Computed values

formula  space group  system  theory  result
monoclinic ScB3N4  Pm, #6  -  DFT (LDA)  calculated electronic band gap 0.6 eV
trigonal MgYIr2Ga2  P-3m1, #164  (0001) plane strained biaxially by +2%  DFT-PBEsol  density of states within about 0.2 eV of the Fermi energy 0.309 states/eV per atom; E_strained − E_unstrained 11.25 meV per atom; average of the two in-plane principal stresses (tension taken as positive) 5.260 GPa
rhombohedral Sc2PbS4  R-3m, #166  -  r²SCAN+D3(BJ)  ΔH_f -0.9 eV atom⁻¹
BaSrBi2O2Se3  Cm  -  OFR2  calculated electronic band gap 1.5 eV